Calculated properties

(0001) SnHgSe surface (P3m1, No. 156), terminated by a half layer of Hg, with Sn beneath and, on the other side, terminated by a half layer of Hg, with Se beneath | r2SCAN+rVV10 | mean surface energy: 0.54 J/m² | mean tensile surface stress averaged over directions: 1.4 N/m
(001) CoTb6Te2 surface (Pmc2_1, No. 26), Tb-terminated, with Tb and Tb beneath and, on the other side, Tb-terminated, with Tb and Te beneath | r2SCAN+rVV10 | mean surface energy: 0.98 J/m² | mean tensile surface stress averaged over directions: 0.7 N/m
Ge5Te4S (Imm2), (010) surface, ending in Te over Ge and, on the other side, ending in GeTe over GeTe | r2SCAN+rVV10 | mean surface energy: 0.31 J/m² | mean tensile surface stress averaged over directions: -0.2 N/m
LaScSb (I4/mmm), (101) surface, ending in La over Sc and, on the other side, ending in Sb over Sc | r2SCAN+rVV10 | mean surface energy: 1.20 J/m² | mean tensile surface stress averaged over directions: 1.4 N/m